First-principles data

DD-PBE0 on HSE06 geometries predicts that Zn_C in carbon (C) (#227) (q = -1, S = 1/2, approximately C_3v symmetry) has a spin population summed over all C atoms of 0.86 electrons and a spin population summed over all Zn atoms of 0.14 electrons.

DD-PBE0 on HSE06 geometries gives C_O-Hf_Zr in monoclinic zirconium dioxide (#14) (q = +3, S = 1/2, 3-fold coordinated O site with a mean Zr–O distance of 2.09 Å, approximate C1 symmetry) a spin population summed over all C atoms of 0.52 electrons, a spin population summed over all Hf atoms of 0.05 electrons, a spin population summed over all O atoms of 0.29 electrons and a spin population summed over all Zr atoms of 0.14 electrons.

r²SCAN on HSE06 geometries predicts that Cl_C-N_i in 4H-silicon carbide (4H crystal, hexagonal (h) carbon lattice site, Q = -1, electron spin 1/2, roughly Cs defect geometry) has a spin population summed over all C atoms of 0.37 electrons, a spin population summed over all Cl atoms of 0.01 electrons, a spin population summed over all N atoms of 0.00 electrons and a spin population summed over all Si atoms of 0.61 electrons.

DFT-HSE06 predicts that C_O-Mg_Hf in HZO (HfZrO4) (#7) (polar orthorhombic, layer-by-layer Hf/Zr ordering on (001), defect charge -1, total spin 1/2, O site (nearest neighbors: 2 Hf + 1 Zr, avg. 2.11 Å), defect point group ≈ C1) has a spin population summed over all C atoms of 0.61 electrons, a spin population summed over all Hf atoms of 0.06 electrons, a spin population summed over all Mg atoms of 0.02 electrons, a spin population summed over all O atoms of 0.25 electrons and a spin population summed over all Zr atoms of 0.07 electrons.

PBEsol on HSE06 geometries predicts that C_O-F_O in polar orthorhombic hafnia (#29) (q = 0, S = 1/2, 3-fold and 4-fold coordinated O sites with mean Hf–O distances of 2.10 and 2.18 Å, approximate C1 symmetry) (remark: this charge is never the stable one; the electron may be partly the host's own) has a spin population summed over all C atoms of 0.62 electrons, a spin population summed over all F atoms of 0.00 electrons, a spin population summed over all Hf atoms of 0.13 electrons and a spin population summed over all O atoms of 0.25 electrons.

DFT-HSE06 gives C_N-P_Si in sinoite (disilicon dinitride oxide) (q = +1, S = 1/2, approximately C1 symmetry) a spin population summed over all C atoms of 0.78 electrons, a spin population summed over all N atoms of 0.10 electrons, a spin population summed over all O atoms of 0.07 electrons, a spin population summed over all P atoms of 0.02 electrons and a spin population summed over all Si atoms of 0.02 electrons.